DFT results

r2SCAN gives In5Bi in C2/m a shortest In–Bi bond length of 3.08 Å and a nearest-neighbour In–In distance of 3.08 Å.